Al₃CoTi₂ (#166)
functional: DFT-HSE06
remark: doubtful: it includes the strain energy of another functional's geometry
heat of formation: -0.35 eV per atom

BaSiO3 (R-3m)
functional: DFT-HSE06
heat of formation: -2.83 eV per atom
experimental value: BaSiO3 (orthorhombic, P212121): formation enthalpy -1608 kJ/mol

Ni₃SnS₄ (#215)
functional: PET-OMat-S (machine-learned potential)
heat of formation: -0.04 eV per atom

TlAgSiSe₄ (#82)
functional: DFT-HSE06
heat of formation: -0.38 eV per atom

NbSbO5 (P4/nmm)
functional: rSCAN
remark: doubtful: it includes the strain energy of another functional's geometry
heat of formation: -2.09 eV per atom

Ba₂Cs₂PAs (#99)
functional: DFT (LDA)
heat of formation: -0.88 eV per atom

FePdNi (C2/m)
functional: RPA@PBEsol
remark: doubtful: it includes the strain energy of another functional's geometry
heat of formation: -0.14 eV per atom

SnBa₃Te₄ (#25)
functional: DFT-PBEsol
heat of formation: -1.37 eV per atom

Ag₅ScAs (#123)
functional: SCAN+rVV10
heat of formation: 0.01 eV per atom

GeCO4 (I-4)
functional: DFT-PBEsol
heat of formation: -1.36 eV per atom

Ru₄MoTi₅ (#123)
functional: vdW-DF-C09
remark: doubtful: it includes the strain energy of another functional's geometry
heat of formation: -0.64 eV per atom

NbAlF₈ (#38)
functional: PET-MAD-S 1.6+D3(BJ) (machine-learned potential)
heat of formation: -3.42 eV per atom

Cd₄STe₃ (#156)
functional: DFT-r2SCAN
heat of formation: -0.58 eV per atom

InAsSTe2 (Imm2)
functional: MACE-MPA-0 (machine-learned potential)
heat of formation: -0.05 eV per atom

Ga₂Cr₅C₃ (#166)
functional: DFT-r2SCAN
remark: doubtful: it includes the strain energy of another functional's geometry
heat of formation: -0.01 eV per atom

Mg4Bi2N (I4/mmm)
functional: PET-OMat-S (machine-learned potential)
heat of formation: -0.37 eV per atom

HgZn₃Se₄ (#8)
functional: r²SCAN+D4
remark: doubtful: it includes the strain energy of another functional's geometry
heat of formation: -0.66 eV per atom

CuCo₇ (#225)
functional: DFT-r2SCAN
heat of formation: 0.05 eV per atom

Fe₃YPb₂O₈ (#123)
functional: DFT-PBEsol
remark: doubtful
heat of formation: -1.66 eV per atom

HgPtBa₂N (#123)
functional: BEEF-vdW
heat of formation: -0.54 eV per atom

TlAg₂RbSe₂ (#164)
functional: GAM
heat of formation: -0.40 eV per atom

NiCu₃Te₄ (#215)
functional: r²SCAN+rVV10
heat of formation: -0.05 eV per atom

Sr2Zr2N5 (P4/mmm)
functional: DFT-PBEsol
heat of formation: -0.91 eV per atom

In₂Sc₂P₃F₃ (#5)
functional: PET-MAD-S 1.6+D3(BJ) (machine-learned potential)
heat of formation: -1.90 eV per atom